[r²SCAN] silicon(IV) oxide (I-42d): bulk modulus B = 26 GPa [measured: SiO2 (amorphous, fused silica): bulk modulus = 38 GPa]
[r²SCAN] chalcopyrite copper aluminum selenide: total magnetic moment per atom = 0.0 μ_B/atom
[derived from perturbation theory for the dielectric response (r2SCAN)] Mo2O6·H2O (P21): maximum principal refractive index n_max = 2.18, largest principal value of Z*(Mo) = 7.30 e
[r²SCAN] AgZnAuI4 (I-4): mass density = 5.91 g cm⁻³, cohesive energy Ec = 2.19 eV per atom